Calculations on Nb$_{2}$Si$_{3}$C$_{3}$Sn$_{2}$ (P3m1) (in the Ge$_{2}$Si$_{3}$C$_{3}$Sn$_{2}$ lattice) with DFT (LDA) yield a N(E) within ~0.2 eV of E$_{F}$ of 0.810 states/eV per atom.

Calculations on Cu$_{2}$InAlSe$_{4}$ (I$\bar{4}$) (+3% strain along the [100] axis, no transverse cell relaxation) with DFT-PBEsol (remark: doubtful: the gap is so narrow that the bands may be inverted) yield a m$_{e}$* of 0.05 m₀.

Calculations on MgCd2STe2 (Imm2) (+1% biaxial strain in the (100) plane) with DFT-PBE yield a volume of 32.0 A^3/atom.

Calculations on PdNi3Si8 (Cmmm) with SCAN (remark: doubtful: it includes the strain energy of another functional's geometry) yield a ΔE$_{f}$ of -0.29 eV per atom.

With MACE-MPA-0 (machine-learned potential), we obtain for Si$_{2}$GeSn (P3m1) a lowest zone-centre optic mode frequency (negative when imaginary) of 76.39 cm^-1.

Calculations on W$_{2}$MoReS$_{8}$ (Pmm2) ((010) in-plane biaxial strain of -0.75%) with GFN1-xTB (tight binding) (remark: doubtful: it relaxed to a cell whose proportions differ from the given one's by over 8%) yield a N(E) within ~0.4 eV of E$_{F}$ of 0.219 states/eV per atom, an energy relative to the unstrained structure of 1.270 meV per atom and an average in-plane stress (tensile positive) of -1.446 GPa.

With DFT-PBEsol, we obtain for YSi2NbO8 (I-4) (+0.75% biaxial strain in the (100) plane) (remark: doubtful: the k-points may have missed a band edge, or a crossing of bands) a m$_{e}$* of 5.09 m₀.

With PET-MAD-S 1.6+D3(BJ) (machine-learned potential), we obtain for InGa$_{3}$Se$_{4}$ (P3m1) (remark: without LO-TO splitting) a highest-frequency Γ mode without LO–TO splitting of 298 cm^-1.

With hybrid DFT (HSE06), we obtain for a nanosheet of CoCl$_{2}$ (+2.4% in-plane biaxial strain) a conduction band minimum below the vacuum level of 4.08 eV.

Calculations on zincblende SiGe with DFT-PBEsol yield a ΔE relative to Imm2 of 5.94 meV per atom.

With PET-MAD-S 1.6+D3(BJ) (machine-learned potential), we obtain for Sb$_{4}$S$_{3}$Se$_{3}$ (Pm) (under uniaxial strain of +0.5% in the [010] direction) a volume of 26.1 A^3/atom.

With DFT-PBEsol, we obtain for Sn$_{2}$HfGeSi$_{2}$N$_{8}$ (Pm) ((001) in-plane biaxial strain of +1.6%) a m$_{e}$* of 0.31 m₀.

With DFT-PBE, we obtain for Sc$_{2}$Ge$_{2}$O$_{7}$ (C2/c) a density ρ of 4.084 g/cm3, a mean nearest-neighbour distance of 1.825 Å, a lattice constant a of 6.614 Å, a lattice constant b of 8.804 Å, a c-axis length of 9.943 Å and an angle between the a and c axes of the conventional cell of 102.8 deg.

With DFT-PBEsol, we obtain for Mn$_{2}$ZrGeO$_{6}$ (R3) a density ρ of 5.640 g/cm3, a mean nearest-neighbour distance of 1.957 Å, a lattice constant a of 5.220 Å, a c-axis length of 13.84 Å and a mean bond length between the Ge site and its 6 nearest neighbours of 1.919 Å.

With HSE03, we obtain for YGa$_{2}$AlN$_{4}$ (Pm) a computed band gap of 2.60 eV.

Calculations on ZrNbTi2Ge2Si6 (C2) with DFT (LDA) yield a N(E) within ~0.4 eV of E$_{F}$ of 0.292 states/eV per atom.